Simulation summary

Q: What does r2SCAN give for Bi2MgTiO6 (space group P1) (remark: signs depend on the cell's orientation)?
A: The piezoelectric charge constant (d21) is 9.3 pC/N, the piezoelectric charge constant (d22) is -7.0 pC/N, the piezoelectric charge constant (d23) is -17.0 pC/N, the piezoelectric charge constant (d24) is 46.7 pC/N, the piezoelectric charge constant (d25) is 6.0 pC/N and the piezoelectric charge constant (d26) is -43.4 pC/N.

Task: estimate the r2SCAN result for Ba3GeO5 (space group P-43m) (remark: signs depend on the cell's orientation).
Answer: piezoelectric charge constant (d14) 29.5 pC/N

Q: What does r²SCAN+rVV10 and PBEsol+U give for tetragonal Tl₂MnSnTe₄ (space group I-42m) (remark: signs depend on the cell's orientation)?
A: The piezoelectric charge constant (d14) is 4.5 pC/N and the piezoelectric charge constant (d36) is 3.1 pC/N.

Q: What does r²SCAN and HSE06 give for monoclinic Sr₃CaCu₂O₆ (space group Cm) (remark: signs depend on the cell's orientation)?
A: The piezoelectric charge constant (d31) is -0.1 pC/N, the piezoelectric charge constant (d32) is -0.1 pC/N, the piezoelectric charge constant (d33) is 0.0 pC/N and the piezoelectric charge constant (d35) is -0.4 pC/N.

Task: estimate the r2SCAN result for triclinic GaPOS₃ (space group P1) (remark: signs depend on the cell's orientation).
Answer: piezoelectric charge constant (d11) 2.1 pC/N, piezoelectric charge constant (d12) 2.7 pC/N, piezoelectric charge constant (d13) -1.9 pC/N, piezoelectric charge constant (d14) 0.9 pC/N, piezoelectric charge constant (d15) -0.3 pC/N and piezoelectric charge constant (d16) 0.0 pC/N

Task: estimate the r²SCAN+U and HSE06 result for Mg2CoF6 (space group R3) (remark: signs depend on the cell's orientation).
Answer: piezoelectric charge constant (d11) 1.2 pC/N, piezoelectric charge constant (d14) 3.8 pC/N, piezoelectric charge constant (d15) -2.3 pC/N, piezoelectric charge constant (d22) -0.4 pC/N, piezoelectric charge constant (d31) 0.2 pC/N and piezoelectric charge constant (d33) 0.0 pC/N

Task: estimate the r²SCAN+rVV10 and r²SCAN result for orthorhombic Ga₅As₃Se₃ (space group Pmm2) (remark: signs depend on the cell's orientation).
Answer: piezoelectric charge constant (d15) -5.3 pC/N, piezoelectric charge constant (d24) -3.5 pC/N, piezoelectric charge constant (d31) -1.3 pC/N, piezoelectric charge constant (d32) 0.1 pC/N and piezoelectric charge constant (d33) 0.0 pC/N

Q: What does r²SCAN+rVV10 and r²SCAN give for tetragonal MgHg₄S₅ (space group I-4m2) (remark: signs depend on the cell's orientation)?
A: The piezoelectric charge constant (d15) is -30.9 pC/N and the piezoelectric charge constant (d31) is -13.0 pC/N.

Task: estimate the r2SCAN result for BiIrTe (space group P213) (remark: signs depend on the cell's orientation).
Answer: piezoelectric charge constant (d14) -2.1 pC/N

Q: What does r2SCAN give for tetragonal HgBeSe₂ (space group I-42d) (remark: signs depend on the cell's orientation)?
A: The piezoelectric charge constant (d14) is 6.2 pC/N and the piezoelectric charge constant (d36) is -1.8 pC/N.

Q: What does r²SCAN+U and HSE06 give for La3MnGa5O14 (space group P321) (remark: signs depend on the cell's orientation)?
A: The piezoelectric charge constant (d11) is -4.1 pC/N and the piezoelectric charge constant (d14) is 0.7 pC/N.

Task: estimate the r²SCAN+U and HSE06 result for VSbO4 (space group I41md) (remark: signs depend on the cell's orientation).
Answer: piezoelectric charge constant (d15) -1.5 pC/N, piezoelectric charge constant (d31) 0.0 pC/N and piezoelectric charge constant (d33) 0.4 pC/N